compound  symmetry  system  functional  remark  result
Al$_2$B$_3$GaN$_6$  Cm  +0.75% [010] uniaxial strain  PBE+D3(BJ)  -  total energy per atom referenced to zero strain 0.840 meV per atom; tension-positive uniaxial stress 4.311 GPa
Ni$_2$PdPtSi$_4$  Pm  under biaxial strain of -1.2% in the (100) plane  PET-OMat-S (machine-learned potential)  -  average volume per atom 14 Å3/atom
NbS$_2$ (niobium disulfide)  -  2D sheet, biaxially strained in plane by +1%  GFN1-xTB (tight binding)  without LO-TO splitting  highest phonon wavenumber at q = 0 (without LO–TO splitting) 335 cm⁻¹
In3PAs2  I-4m2  -  r²SCAN+rVV10  without LO-TO splitting  highest phonon wavenumber at q = 0 (without LO–TO splitting) 307 cm⁻¹